1. the aqueous cleavage of the Si-N bond of SiF2-NH in the ring SiF2NH(SiH2NH)2 (a cluster model of silicon nitride) by water (helped by H3PO4), 3 further explicit waters, etchant at 1 mol/L, associative path: ωB97M-V/SMD//B3LYP-D4 (remark: this method missed its lab check; ωB97M-V's Si-N barriers are far below those from measured etch rates) gas-phase electronic contribution to the activation free energy at 25 °C 75.0 kJ mol⁻¹, continuum solvation correction ΔΔG_solv to the free-energy barrier at 25 °C 9.2 kJ mol⁻¹, contribution of the zero-point energy change to the free energy of activation at 25 °C -6.0 kJ mol⁻¹, thermal enthalpy term in the activation free energy at 25 °C -1.9 kJ mol⁻¹, −TΔS‡ at 25 °C 0.2 kJ mol⁻¹
2. aqueous cleavage of the Ge-Ge bond of GeH-Ge at a corner of a ten-atom cage cut from germanium and capped with H, as on a (111) face (a cluster model of germanium) by water, 3 further explicit waters, in pure water, direct path with no adduct: ωB97M-V/SMD//B3LYP-D4 (remark: this method missed its lab check; rough, as its top isn't a saddle; ωB97M-V's barriers for Ge and SiGe are far above those from measured etch rates) gas-phase electronic contribution to the activation free energy at 25 °C 202.0 kJ mol⁻¹, continuum solvation correction ΔΔG_solv to the free-energy barrier at 25 °C -86.8 kJ mol⁻¹, contribution of the zero-point energy change to the free energy of activation at 25 °C 1.4 kJ mol⁻¹, thermal enthalpy term in the activation free energy at 25 °C 1.2 kJ mol⁻¹, −TΔS‡ at 25 °C 44.2 kJ mol⁻¹
3. Si–O bond cleavage in Si(OSiH3)F2-OSiH3 (a cluster model of SiO2) by F⁻ in aqueous solution, 6 further explicit waters, etchant at 1 mol/L, associative path: ωB97M-V/SMD//B3LYP-D4 (remark: this method missed its lab check) gas-phase electronic contribution to the activation free energy at 25 °C 96.6 kJ mol⁻¹, continuum solvation correction ΔΔG_solv to the free-energy barrier at 25 °C -61.1 kJ mol⁻¹, contribution of the zero-point energy change to the free energy of activation at 25 °C -5.1 kJ mol⁻¹, thermal enthalpy term in the activation free energy at 25 °C -9.5 kJ mol⁻¹, −TΔS‡ at 25 °C 24.0 kJ mol⁻¹
4. HF2⁻-induced splitting of MoO2(OH)-OMoO2OH (MoO3 model cluster) at its Mo–O bond under aqueous conditions, 6 further explicit waters, etchant at 1 mol/L, a path on which the metal first binds the new group: ωB97M-V/SMD//B3LYP-D4 (remark: this method missed its lab check; the metal has fewer neighbors than in many solids, so may react far more easily than its film; the metal may hold too few waters; ωB97M-V's barriers on metals are below measured ones; forms with a further bridge, which can be much lower, were left out) gas-phase electronic contribution to the activation free energy at 25 °C 7.2 kJ mol⁻¹, continuum solvation correction ΔΔG_solv to the free-energy barrier at 25 °C 35.2 kJ mol⁻¹, contribution of the zero-point energy change to the free energy of activation at 25 °C -9.0 kJ mol⁻¹, thermal enthalpy term in the activation free energy at 25 °C 2.1 kJ mol⁻¹, −TΔS‡ at 25 °C -5.9 kJ mol⁻¹
5. aqueous cleavage of the Si-O bond of Si(SiH3)3-OH (a cluster model of silicon) by OH⁻, 3 further explicit waters, etchant at 1 mol/L, associative path: ωB97M-V/SMD//B3LYP-D4 (remark: this method missed its lab check) gas-phase electronic contribution to the activation free energy at 25 °C 26.0 kJ mol⁻¹, continuum solvation correction ΔΔG_solv to the free-energy barrier at 25 °C 11.9 kJ mol⁻¹, contribution of the zero-point energy change to the free energy of activation at 25 °C 2.5 kJ mol⁻¹, thermal enthalpy term in the activation free energy at 25 °C -6.2 kJ mol⁻¹, −TΔS‡ at 25 °C 18.2 kJ mol⁻¹
6. aqueous reaction of H3PO4 with Si(NH2)2(OH)–NHSiH3 (a molecular model of silicon nitride) to cleave the Si–N linkage, 4 further explicit waters, etchant at 1 mol/L, associative path: ωB97M-V/SMD//B3LYP-D4 (remark: this method missed its lab check; probably overstates the barrier, as another protonated group would leave first; ωB97M-V's Si-N barriers are far below those from measured etch rates) gas-phase electronic contribution to the activation free energy at 25 °C 36.7 kJ mol⁻¹, continuum solvation correction ΔΔG_solv to the free-energy barrier at 25 °C 3.1 kJ mol⁻¹, contribution of the zero-point energy change to the free energy of activation at 25 °C -11.1 kJ mol⁻¹, thermal enthalpy term in the activation free energy at 25 °C -6.4 kJ mol⁻¹, −TΔS‡ at 25 °C 13.8 kJ mol⁻¹
7. oxidation of the Si-Si bond of SiHF2-SiH3 (Si cluster model) by peracetic acid(aq) with HF(aq), 3 further explicit waters, etchant at 1 mol/L, its parts already together, multistep oxidation: ωB97M-V/SMD//B3LYP-D4 (remark: this method missed its lab check) gas-phase electronic contribution to the activation free energy at 25 °C 35.4 kJ mol⁻¹, continuum solvation correction ΔΔG_solv to the free-energy barrier at 25 °C -34.5 kJ mol⁻¹, contribution of the zero-point energy change to the free energy of activation at 25 °C 2.3 kJ mol⁻¹, thermal enthalpy term in the activation free energy at 25 °C -0.4 kJ mol⁻¹, −TΔS‡ at 25 °C 52.7 kJ mol⁻¹
8. the aqueous cleavage of the Ge-Ge bond of GeH-Ge at a corner of a ten-atom cage cut from germanium and capped with H, as on a (111) face (a cluster model of germanium) by OH⁻, 3 further explicit waters, etchant at 1 mol/L, direct path with no adduct: ωB97M-V/SMD//B3LYP-D4 (remark: this method missed its lab check; ωB97M-V's barriers for Ge and SiGe are far above those from measured etch rates) gas-phase electronic contribution to the activation free energy at 25 °C -26.4 kJ mol⁻¹, continuum solvation correction ΔΔG_solv to the free-energy barrier at 25 °C 98.4 kJ mol⁻¹, contribution of the zero-point energy change to the free energy of activation at 25 °C -2.9 kJ mol⁻¹, thermal enthalpy term in the activation free energy at 25 °C -1.2 kJ mol⁻¹, −TΔS‡ at 25 °C 58.5 kJ mol⁻¹
9. aqueous oxidation of the Si-Si bond of Si(OH)3-SiH2CH3 (a cluster model of carbon-doped silicon) by HO2⁻, 3 further explicit waters, etchant at 1 mol/L, multistep oxidation: ωB97M-V/SMD//B3LYP-D4 (remark: this method missed its lab check) gas-phase electronic contribution to the activation free energy at 25 °C 37.9 kJ mol⁻¹, continuum solvation correction ΔΔG_solv to the free-energy barrier at 25 °C 1.7 kJ mol⁻¹, contribution of the zero-point energy change to the free energy of activation at 25 °C -2.4 kJ mol⁻¹, thermal enthalpy term in the activation free energy at 25 °C -1.5 kJ mol⁻¹, −TΔS‡ at 25 °C 4.8 kJ mol⁻¹
10. aqueous cleavage of the Si-B bond of SiH2(OH)-BH3⁻ (a cluster model of boron-doped silicon) by HF with H3O⁺, 3 further explicit waters, etchant at 1 mol/L, its parts already together, direct path with no adduct: ωB97M-V/SMD//B3LYP-D4 (remark: this method missed its lab check) gas-phase electronic contribution to the activation free energy at 25 °C -460.0 kJ mol⁻¹, continuum solvation correction ΔΔG_solv to the free-energy barrier at 25 °C 460.3 kJ mol⁻¹, contribution of the zero-point energy change to the free energy of activation at 25 °C 12.4 kJ mol⁻¹, thermal enthalpy term in the activation free energy at 25 °C -2.3 kJ mol⁻¹, −TΔS‡ at 25 °C 54.7 kJ mol⁻¹
11. cleavage by aqueous HF of the Hf–N bond in a HfF3-NH2 cluster modeling the oxidized surface of hafnium nitride, 3 further explicit waters, etchant at 1 mol/L, a path on which the metal first binds the new group: ωB97M-V/SMD//B3LYP-D4 (remark: this method missed its lab check; the metal has fewer neighbors than in many solids, so may react far more easily than its film; the metal may hold too few waters; ωB97M-V's barriers on metals are below measured ones) gas-phase electronic contribution to the activation free energy at 25 °C 75.8 kJ mol⁻¹, continuum solvation correction ΔΔG_solv to the free-energy barrier at 25 °C -35.7 kJ mol⁻¹, contribution of the zero-point energy change to the free energy of activation at 25 °C -0.3 kJ mol⁻¹, thermal enthalpy term in the activation free energy at 25 °C -1.6 kJ mol⁻¹, −TΔS‡ at 25 °C 5.0 kJ mol⁻¹
12. the aqueous cleavage of the Ge-Ge bond of Ge(GeH3)(OH)2-GeH3 (a cluster model of germanium) by water, 6 further explicit waters, in pure water, direct path with no adduct: ωB97M-V/SMD//B3LYP-D4 (remark: this method missed its lab check; ωB97M-V's barriers for Ge and SiGe are far above those from measured etch rates) gas-phase electronic contribution to the activation free energy at 25 °C 91.6 kJ mol⁻¹, continuum solvation correction ΔΔG_solv to the free-energy barrier at 25 °C -17.3 kJ mol⁻¹, contribution of the zero-point energy change to the free energy of activation at 25 °C 3.0 kJ mol⁻¹, thermal enthalpy term in the activation free energy at 25 °C -3.0 kJ mol⁻¹, −TΔS‡ at 25 °C 55.3 kJ mol⁻¹
13. the aqueous cleavage of the Si-N bond of Si(NH2)(OH)2-NHSiH3 (a cluster model of silicon nitride) by two HF, 3 further explicit waters, etchant at 1 mol/L, its parts already together, associative path: ωB97M-V/SMD//B3LYP-D4 (remark: this method missed its lab check; probably overstates the barrier, as another protonated group would leave first; ωB97M-V's Si-N barriers are far below those from measured etch rates) gas-phase electronic contribution to the activation free energy at 25 °C 67.7 kJ mol⁻¹, continuum solvation correction ΔΔG_solv to the free-energy barrier at 25 °C -37.9 kJ mol⁻¹, contribution of the zero-point energy change to the free energy of activation at 25 °C -5.7 kJ mol⁻¹, thermal enthalpy term in the activation free energy at 25 °C -4.2 kJ mol⁻¹, −TΔS‡ at 25 °C 9.8 kJ mol⁻¹
14. aqueous Ti-O scission with H3PO4 as the etching species (Ti(OH)F2-OTi(OH)3 cluster for TiO2), 3 further explicit waters, etchant at 1 mol/L, a path on which the metal first binds the new group: ωB97M-V/SMD//B3LYP-D4 (remark: this method missed its lab check; the metal has fewer neighbors than in many solids, so may react far more easily than its film; the metal may hold too few waters; ωB97M-V's barriers on metals are below measured ones; forms with a further bridge, which can be much lower, were left out) gas-phase electronic contribution to the activation free energy at 25 °C 120.8 kJ mol⁻¹, continuum solvation correction ΔΔG_solv to the free-energy barrier at 25 °C -59.6 kJ mol⁻¹, contribution of the zero-point energy change to the free energy of activation at 25 °C -6.0 kJ mol⁻¹, thermal enthalpy term in the activation free energy at 25 °C -1.7 kJ mol⁻¹, −TΔS‡ at 25 °C 1.9 kJ mol⁻¹
15. rupture of the Sn–O linkage of SnF3–OSi(OH)3 (a molecular model of tin silicate) on reaction with H3PO4 in water, 3 further explicit waters, etchant at 1 mol/L, a path on which the metal first binds the new group: ωB97M-V/SMD//B3LYP-D4 (remark: this method missed its lab check; the metal has fewer neighbors than in many solids, so may react far more easily than its film; the metal may hold too few waters; ωB97M-V's barriers on metals are below measured ones; forms with a further bridge, which can be much lower, were left out) gas-phase electronic contribution to the activation free energy at 25 °C 33.9 kJ mol⁻¹, continuum solvation correction ΔΔG_solv to the free-energy barrier at 25 °C 18.8 kJ mol⁻¹, contribution of the zero-point energy change to the free energy of activation at 25 °C 2.2 kJ mol⁻¹, thermal enthalpy term in the activation free energy at 25 °C -1.8 kJ mol⁻¹, −TΔS‡ at 25 °C 5.1 kJ mol⁻¹
16. Si–O bond cleavage in SiF3-OZr(OH)3 (zirconium silicate cluster model) by OH⁻ in aqueous solution, 3 further explicit waters, etchant at 1 mol/L, associative path: ωB97M-V/SMD//B3LYP-D4 (remark: this method missed its lab check; the metal has fewer neighbors than in many solids, so may react far more easily than its film; the metal may hold too few waters; forms with a further bridge, which can be much lower, were left out) gas-phase electronic contribution to the activation free energy at 25 °C 29.4 kJ mol⁻¹, continuum solvation correction ΔΔG_solv to the free-energy barrier at 25 °C 23.9 kJ mol⁻¹, contribution of the zero-point energy change to the free energy of activation at 25 °C -14.6 kJ mol⁻¹, thermal enthalpy term in the activation free energy at 25 °C -4.9 kJ mol⁻¹, −TΔS‡ at 25 °C 10.1 kJ mol⁻¹